Computed values

Formula & Space group & Theory & Peak thermoelectric power factor for hole doping [μW/(cm K²)] \\
\hline
CdZnTe2 & I-42d & a model fitted to full electron-phonon transport (PBEsol, on bands fitted to HSE06's, with spin-orbit coupling) & 15 \\
chalcopyrite CdGeP2 & I-42d & a model fitted to full electron-phonon transport (PBEsol, on bands fitted to HSE06's, with spin-orbit coupling) & 15 \\